When IrCo$_3$ (Cmmm) is calculated with TPSS, the net magnetic moment is 1.4 μB/atom. We ran Tersoff (force field) on Ge5Si3 (P3m1) (+1.5% biaxial strain in the (0001) plane) and found that its energy relative to the unstrained cell is 5.723 meV/atom and its mean in-plane stress, positive in tension is 2.786 GPa. When SiGe (Pmna) (-2% biaxial strain in the (001) plane) is calculated with Tersoff (force field), the volume is 21 Å³/atom. We ran DFT-PBEsol on B$_4$N$_3$As (Pmm2) (-0.5% biaxial strain in the (100) plane) and found that its lattice constant a is 2.753 Å, its lattice constant b is 5.605 Å, its lattice constant c is 3.875 Å, its density is 4.449 g/cm³, its mean distance to the nearest neighbour is 1.639 Å and its shortest distance from B to its first shell of neighbours is 1.558 Å.